Calculated properties

Zr2S (P63/mmc), -0.75% uniaxial strain along [0001]
functional: DFT-r2SCAN
lattice constant a: 3.454 Å
lattice constant c: 11.83 Å
density: 5.827 g/cm³
mean distance to the nearest neighbour: 2.647 Å
shortest distance from Zr to its first shell of neighbours: 2.647 Å
longest distance from Zr to its first shell of neighbours: 2.647 Å

Cd2GeSiAs4 (I-4, no. 82), external pressure of 6 GPa
functional: LDA+SOC
calculated smallest direct gap: 0.377 eV

Mg3NAs (Pm-3m, no. 221), keeping the Mg3NSb lattice
functional: WC
calculated smallest direct gap: 0.850 eV

CsCu2BiCl6 (R-3, no. 148)
functional: DFT (LDA)
formation energy: -1.1 eV/atom

SnSTe (F-43m, no. 216)
functional: DFT-r2SCAN
density: 5.252 g/cm³
mean distance to the nearest neighbour: 2.719 Å
lattice constant a: 11.21 Å
mean distance from the Sn site to its 3 nearest neighbours: 2.602 Å

211 MAX phase V2AlC, -1% equibiaxial strain in (11-20)
functional: DFT-HSE06
remark: without LO-TO splitting
highest zone-center phonon: 732 cm-1

Ba2SrIn2As4 (C2/m, no. 12)
functional: PET-MAD-S 1.6 (machine-learned potential)
volume: 30 Å³/atom

GaAl2N3 (Imm2), at 6 GPa
functional: BEEF-vdW
volume: 11 Å³/atom

GaAl3N3As (Cm, no. 8), external pressure of 4 GPa
functional: DFT-HSE06
volume: 13 Å³/atom

CoGe2 (Fm-3m, no. 225), keeping the CoSi2 lattice
functional: DFT-r2SCAN
density of states within about 0.2 eV of the Fermi level: 0.352 states/eV per atom
mean Fermi velocity: 7.721 10⁵ m/s
largest spin moment on one atom: 0.000 μB

CsSiH2 (C2, no. 5)
functional: DD-r²SCANH
calculated band gap: 4.1 eV

Na3InI3Cl3 (P1)
functional: DFT-PBEsol
shear modulus (Hill average): 6.83 GPa
Young's modulus (Hill average): 18.23 GPa
highest zone-centre vibration of the computed cell: 225.0 cm⁻¹
Poisson's ratio (Hill average): 0.335
longitudinal speed of sound in a polycrystal: 2.751 km/s
transverse speed of sound in a polycrystal: 1.372 km/s